intermetallic BaSrMg in #74 | MS-PBEl | N(E) within ~0.2 eV of EF: 1.326 states/eV per atom
intermetallic BaCuSn₂ in #166 | HSE06 | lowest q = 0 optical phonon frequency ν_opt (minus sign if imaginary): 71.65 cm^-1